Compound, Symmetry, System, Theory, Work function [eV]
RePd, P4/mmm, (103) surface, DFT-r2SCAN, 4.69
hexagonal intermetallic ScPtAl(0001) surface, P6₃/mmc, -, DFT-r2SCAN, 2.83
Sc3SiN, Cmcm, (130) surface, DFT-r2SCAN, 3.46
rhombohedral scandium zirconium oxide Sc₄ZrO(011̄5) surface, R3̄m, -, DFT-r2SCAN, 3.36
L11 AgSbTe₂(101̄4) surface, -, -, r2SCAN+rVV10, 4.38
orthorhombic zirconium palladium germanide ZrPdGe(001) surface, Pnma, -, DFT-r2SCAN, 4.23
rhombohedral intermetallic Sc₂RuZn₃(011̄2) surface, R3̄m, -, DFT-r2SCAN, 3.68
cubic intermetallic V₃Zn(100) surface, Pm3̄n, -, DFT-r2SCAN, 3.99
A15 V3Ir, Pm-3n, (211) surface, DFT-r2SCAN, 4.30
monoclinic vanadium carbide V₅C₂(201̄) surface, C2/m, -, DFT-r2SCAN, 4.67
hexagonal terbium nickel silicide Tb₂NiSi₃(202̄1) surface, P6/mmm, no spin, DFT-r2SCAN, 3.80
orthorhombic intermetallic MgFeCo(103) surface, Imma, -, DFT-r2SCAN, 3.95
Sc5O7, C2/m, (101) surface, DFT-PBEsol, 2.96
orthorhombic yttrium osmium silicide YOsSi(101) surface, Pnma, -, DFT-r2SCAN, 2.89
trigonal Sb₃TeS₂(0001) surface, P3̄m1, -, r2SCAN+rVV10, 4.34
monoclinic intermetallic Zr₄Cu₂In₅(102̄) surface, P2/m, -, DFT-r2SCAN, 4.35
orthorhombic titanium germanide TiGe₂(021) surface, Cmcm, -, DFT-r2SCAN, 4.69
monoclinic intermetallic MgAg₃Al(213̄) surface, P2₁/c, -, DFT-r2SCAN, 4.22
orthorhombic intermetallic Mg₃Zn₂Ga₃(114) surface, Cmcm, -, DFT-r2SCAN, 4.08
orthorhombic intermetallic TaMo₃(114) surface, Immm, -, DFT-r2SCAN, 4.20
tetragonal intermetallic Sc₄NiRh(112) surface, I422, -, DFT-r2SCAN, 3.40
rhombohedral strontium zirconium nitride SrZr₃N₄(011̄5) surface, R3̄m, -, DFT-r2SCAN, 2.85
monoclinic yttrium rhodium sulfide Y₆RhS₅(101̄) surface, C2/m, -, DFT-r2SCAN, 2.85
orthorhombic Zr₃GeO(010) surface, Cmcm, -, DFT-r2SCAN, 3.51
tetragonal niobium nickel silicide Nb₂NiSi₂(111) surface, P4/mbm, no spin, DFT-r2SCAN, 4.33
B2 TiCo, Pm-3m, (110) surface, DFT-r2SCAN, 4.17
tetragonal intermetallic SrHg₂In₂(112) surface, I4/mmm, -, DFT-r2SCAN, 3.65
orthorhombic platinum zinc germanide PtZnGe(101) surface, Pnma, -, DFT-r2SCAN, 4.48
orthorhombic holmium iridium silicide Ho₂Ir₂Si(001) surface, Immm, -, DFT-r2SCAN, 2.50
orthorhombic intermetallic Ti₄Mn₃Pt(111) surface, Pmmm, -, DFT-r2SCAN, 3.69
tetragonal intermetallic Sr₃Hg₂(201) surface, P4/mbm, -, DFT-r2SCAN, 2.74
MgCoNi, Imma, (013) surface, DFT-r2SCAN, 4.03